{"compound": "Mo", "space_group": "Im3̄m, cubic", "system": "Cu–Cu solute pair (both atoms on Mo lattice sites), separated by 4.44 Å, their lattice sites by 4.46 Å, 2 host atoms adjacent to both, 108-site supercell", "method": "r2SCAN", "relaxation volume change ΔV_rel on pairing [Å3]": 0.1, "largest displacement among the host lattice atoms [Å]": 0.07, "q_Bader(Cu) [e]": -0.38, "minimum Cu-Mo distance [Å]": 2.74, "off-center displacement of Cu [Å]": 0.01}
{"compound": "NiSi", "space_group": "Pnma", "system": "Pt-H pair (Pt on Ni's site and interstitial H), MnP type structure, 96-site supercell, 2.16 Å apart, sharing no host neighbours, H beside 2 Ni", "method": "r2SCAN", "relaxation volume change ΔV_rel on pairing [Å3]": 0.3, "largest displacement among the host lattice atoms [Å]": 0.15, "q_Bader(Pt) [e]": -1.54, "minimum Pt-Si distance [Å]": 2.38, "off-center displacement of Pt [Å]": 0.07, "q_Bader(H) [e]": -0.23}
{"compound": "Cu", "space_group": "Fm3̄m, cubic", "system": "interstitial H paired with Rh substituting for Cu, separated by 4.00 Å, 1 host atom adjacent to both, 6 Cu around H, 108-site supercell", "method": "r2SCAN", "relaxation volume change ΔV_rel on pairing [Å3]": 0.1, "largest displacement among the host lattice atoms [Å]": 0.05, "q_Bader(Rh) [e]": -0.43, "minimum Rh-Cu distance [Å]": 2.54, "off-center displacement of Rh [Å]": 0.01, "q_Bader(H) [e]": -0.28}